Task: estimate the r2SCAN+rVV10 result for initially clean Cu(110) after adsorption of 2.8 Cl atoms per nm² (0.72 nm² cell) (remark: from a provisional projection).
Answer: mean Cl-Cu ICOHP for added chlorine bonded to 2 Cu -1.86 eV and mean chlorine–copper bond order (ICOBI) for added chlorine bound to 2 Cu 0.25